Formula & Symmetry & Case & Functional & Electron affinity (EA) [eV] \\
\hline
(001)-oriented pyrite-type PbO$_2$ surface & Pa$\bar{3}$, No. 205 & film thickness 10.8 Å & PBEsol+D3(BJ) & 7.3 \\
(110)-oriented CaPtP surface & Pmc2$_1$, No. 26 & film thickness 7.7 Å & rev-vdW-DF2 & 3.5 \\
PdSeICl & P$\bar{1}$, No. 2 & atomically thin sheet, 1L & HSE06 & 4.4 \\
HfSn$_2$S$_4$Se$_2$ & C2/m, No. 12 & atomically thin sheet, 2-layer stack & optB86b-vdW & 5.7 \\